Computed values

Calculations on one triplet O2 molecule in SiO₂ in a low-density amorphous state (at the limiting aperture of a single model cell, centered 3.19 Å from the closest atom of the undeformed glass, with a nearest contact of 3.19 Å from diffusant O to network O) with PBE0-D3(BJ) on r2SCAN+rVV10 geometries (remark: not checked against measurements; the glass is a bond-switching model; the search can miss sites where the gas takes an electron or reacts; what the saddle joins is unconfirmed; the top is approximate, as no saddle converged) yield a bottleneck energy of the easiest permeation path through the glass, relative to the permeant in vacuum of -0.15 eV and a bottleneck energy of the easiest diffusion path through the glass, relative to the most stable site of 0.07 eV.
With PBE0-D3(BJ)//ωB97X-D3(BJ), we obtain for the gas-phase dissociative electron attachment e⁻ + ScH(OMe)2 → Sc(OMe)2 + H⁻ (remark: not checked against measurements) a thermochemical onset at 0 K of 2.32 eV.
Calculations on wurtzite Al₀.₇₅Sc₀.₂₅N doped with Zn on 6.25% of cation sites and charge-compensated by vacancies on 2.08% of the N sites (σ = 0, single SQS configuration, Al₃₃Sc₁₂Zn₃N₄₇) with hybrid DFT (HSE06) (remark: the same calculation in r2SCAN+rVV10 missed its lab check) yield a kt^2 of 14.5 %.
With hybrid DFT (HSE06), we obtain for H_i near the a-Al₂O₃/a-InGa₃Zn₂O₈ interface (2.4 Å from interface 2 in a-Al₂O₃, bonded to 1 O for q = +1 and to 2 Al for q = -1) (remark: one site in one model; one charge is only metastable; this method missed its lab check; includes rebonding) a mass-weighted distortion ΔQ (+1/-1) of 7.1 amu^½ Å.